Computed values

Within DFT (r2SCAN), MnLaNP [P4/nmm] (-1.5% biaxial strain in the (001) plane) is found to have a volume of 14.7 Å³/atom.